HfTaSi2C4 [P3m1, no. 156] by PET-OMat-S (machine-learned potential) → shear modulus (Hill average) 66.10 GPa, Young's modulus (Hill average) 176.5 GPa, elastic constant C11 311.8 GPa, elastic constant C12 100.6 GPa, elastic constant C13 106.5 GPa, elastic constant C33 360.2 GPa